crystal	symmetry	system	functional	remark	result
Cd2YAsO6	R3	-	PBEsol	without LO-TO splitting	top zone-centre optical mode 716 cm^-1
GaInBP$_{3}$	P3m1	+0.5% equibiaxial strain in (0001)	MN15	-	calculated smallest valence-to-conduction band gap at the same k-point 2.494 eV